N4 Sr3 W1 in Pmn21, orthorhombic, missing W atom; DFT-HSE06; (+3/+4) level relative to the valence band maximum: 0.07 eV; (+3/+4) level's depth below the conduction band minimum: 3.06 eV; (+2/+3) level relative to the valence band maximum: 0.51 eV; (+2/+3) level's depth below the conduction band minimum: 2.62 eV; (+1/+2) level relative to the valence band maximum: 1.18 eV; (+1/+2) level's depth below the conduction band minimum: 1.95 eV
cadmium germanium nitride in I-42d, tetragonal, missing N atom; DFT-HSE06 (remark: further charges may be stable); (+1/+3) level relative to the valence band maximum: 0.56 eV; (+1/+3) level's depth below the conduction band minimum: 1.46 eV; (0/+1) level relative to the valence band maximum: 2.01 eV; (0/+1) level's depth below the conduction band minimum: 0.02 eV
Rh1 S3 Sb1 in Pnma, orthorhombic, S self-interstitial; r2SCAN with HSE06 band edges (remark: further charges may be stable); (-2/0) level relative to the valence band maximum: 1.23 eV; (-2/0) level's depth below the conduction band minimum: 0.02 eV
F1 O3 Ta1 Zn1 in P-1, triclinic, O-on-F antisite, in the growth limit that most favours this defect; r2SCAN with HSE06 band edges (remark: further charges may be stable); formation energy (E_F = E_g/2): 0.45 eV